DFT results

1. orthorhombic lanthanum rhodium germanide LaRh<sub>5</sub>Ge<sub>2</sub> (Immm): r2SCAN ε″ (interband, 0.5 eV) 72, ε″ (interband, 0.75 eV) 58, ε″ (interband, 1 eV) 48, ε″ (interband, 1.25 eV) 35, ε″ (interband, 1.5 eV) 29, ε″ (interband, 2 eV) 22
2. monoclinic TlPu(CO<sub>3</sub>)<sub>2</sub> (C2/c): r2SCAN theoretical bandgap 0.90 eV
3. tetragonal Ag<sub>2</sub>AuZn intermetallic (I4/mmm): r2SCAN bare Drude plasma energy 8.22 eV, unscreened plasma energy (minimum over polarisation directions) 7.60 eV, −ε′/ε″ (633 nm) 5.2, solar absorptance α<sub>s</sub> (opaque) 13 %, fraction of daylight transmitted by a 10-nm-thick film 47 %, spectral width of the hyperbolic regime 0.00 eV
4. cubic HfCo<sub>4</sub>Ni intermetallic (F-43m): r2SCAN small-sphere absorption in water over the 400–700 nm range 13 μm²/μm³, small-sphere absorption in water over the 700–1350 nm range 3.9 μm²/μm³
5. tetragonal scandium nickel arsenide ScNi<sub>4</sub>As<sub>2</sub> (P4<sub>2</sub>/mnm): r2SCAN unsigned quadrupole coupling constant (QCC) of Ni 4.80 MHz, highest Ni NQR frequency 2.41 MHz, V<sub>zz</sub>(As) 4.43 ×10²¹ V/m², As-site field-gradient asymmetry parameter 0.17, unsigned quadrupole coupling constant (QCC) of As 33.3 MHz, highest As NQR frequency 16.7 MHz
6. triclinic C<sub>12</sub>H<sub>14</sub>N<sub>4</sub>O<sub>3</sub> (P-1): HSE06 theoretical bandgap 4.85 eV
7. orthorhombic LaSiAs<sub>3</sub> (Pbca): r2SCAN CIELAB lightness L* 60, CIE 1976 a* coordinate -1, color parameter b* -9, chroma C* 9
8. rhombohedral CuAsO<sub>3</sub> (R-3): r2SCAN density of states at the Fermi energy 0.089 per eV per atom
9. Pd6AuAl (P4/mmm): r2SCAN V<sub>zz</sub>(Al) -0.41 ×10²¹ V/m², Al-site field-gradient asymmetry parameter 0.00, unsigned quadrupole coupling constant (QCC) of Al 1.46 MHz, highest Al NQR frequency 0.437 MHz
10. orthorhombic titanium bismuth antimonide TiBiSb (Fmmm): r2SCAN formation energy per atom -0.28 eV/atom
11. trigonal Hf<sub>4</sub>CNS<sub>2</sub> (P-3m1): r2SCAN elastic constant C<sub>11</sub> 304 GPa, elastic constant C<sub>12</sub> 114 GPa, elastic constant C<sub>13</sub> 125 GPa, elastic constant C<sub>33</sub> 337 GPa, elastic constant C<sub>44</sub> 140 GPa, elastic constant C<sub>14</sub> -0.2 GPa
12. TbMo<sub>6</sub>Se<sub>8</sub> Chevrel phase: r2SCAN K<sub>0</sub> 80 GPa
13. tetragonal Zr<sub>2</sub>Ir<sub>2</sub>Au intermetallic (P4/mbm), Ir-193 Mossbauer data: r2SCAN Ir Mössbauer isomer shift with respect to iridium metal 1.60 mm/s
14. La6Pt3C (P21/c): r2SCAN La 5d partial density of states at the Fermi level per eV per La atom 0.99, La 4f partial density of states at the Fermi level per eV per La atom 0.087, Pt 5d partial density of states at the Fermi level per eV per Pt atom 0.12, C 2p partial density of states at the Fermi level per eV per C atom 0.20
15. hexagonal zirconium iron arsenide Zr<sub>6</sub>FeAs<sub>2</sub> (P-62m): r2SCAN K<sub>0</sub> 121 GPa
16. Gd6BCl12 (R-3): r2SCAN+rVV10 local magnetic moment on Gd 7.00 μB, local magnetic moment on B -0.20 μB
17. monoclinic CeBrCl<sub>2</sub> (P2<sub>1</sub>/m): HSE06 theoretical minimum direct energy gap 4.62 eV
18. monoclinic Rh<sub>3</sub>IrSn<sub>4</sub> intermetallic (Pm): r2SCAN (remark: metallic, and in good metals electrons carry most of the heat) bulk modulus divided by modulus of rigidity 2.60, P-wave velocity V<sub>P</sub> 4.35 km s⁻¹, shear sound velocity 2.19 km s⁻¹, average elastic wave velocity v<sub>m</sub> 2.46 km s⁻¹, Debye temperature θ<sub>D</sub> 275 K, theoretical minimum κ<sub>L</sub> 0.68 W/m-K
19. hexagonal lanthanum cobalt germanide LaCo<sub>3</sub>Ge<sub>2</sub> (P6<sub>3</sub>/mmc): r2SCAN total magnetic moment per atom 0.00 Bohr magnetons per atom
20. CsCaAsS4 (P21/m): r2SCAN+rVV10 formation energy relative to the convex hull 0.0 meV atom⁻¹, cohesion energy 3.82 eV/atom, mass density 3.20 g/cc
21. monoclinic sodium indium chromium sulfide Na<sub>3</sub>InCr<sub>2</sub>S<sub>6</sub> (C2/m): r2SCAN magnetisation μ<sub>0M</sub> 0.31 T
22. monoclinic osmium silicide OsSi<sub>2</sub> (C2/m): r2SCAN cell volume per atom 14.1 Å³/atom
23. trigonal potassium neptunium tin chloride KNpSnCl<sub>6</sub> (P-31c): r2SCAN+rVV10 shifted to the HSE06 gap E<sub>onset</sub> (direct absorption, α = 1/μm) 4.74 eV, theoretical E<sub>onset</sub> − E<sub>g</sub> 0.98 eV, E<sub>onset</sub> (direct absorption, α = 10/μm) 5.03 eV, direct-transition absorption coefficient α(589 nm) 0.00 per μm, limiting efficiency of a 0.5-micrometre-thick solar cell based on the direct absorption spectrum 0.0 %
24. monoclinic yttrium titanium oxide Y<sub>2</sub>Ti<sub>2</sub>O<sub>7</sub> (P2<sub>1</sub>): r2SCAN m<sub>h</sub>* at 14° from [101] 1.9 mₑ, m<sub>h</sub>* at 17° from [10−1] 2.8 mₑ, m*<sub>h</sub>,b 5.6 mₑ